First-principles data

[r²SCAN+D3(BJ)] C18H10Te2 in P21/c: Te-site bond length averaged over the 2 nearest neighbours = 2.085 Å
[HSE06+D3] C5H8NO3PTe in P21/c: Te-site bond length averaged over the 2 nearest neighbours = 2.424 Å